| Crystal | System | Theory | Remark | Quadrupole coupling C_Q of ⁶⁷Zn [MHz] |
|---|---|---|---|---|
| amorphous InGaZnO4 | Zn atom (bonded to 3 O and 1 H; to 4 O without the defect; 1.86 Å from the defect) at an O vacancy holding one H (charge +1; as H on metal; the missing O was bonded to 1 In, 1 Ga and 1 Zn; nearest metals Ga at 2.0 Å, Zn at 2.0 Å, In at 2.5 Å, Zn at 3.2 Å and In at 3.4 Å) | LAK on r²SCAN geometries | such values missed their lab check; a learned potential made the glass | -25.4 |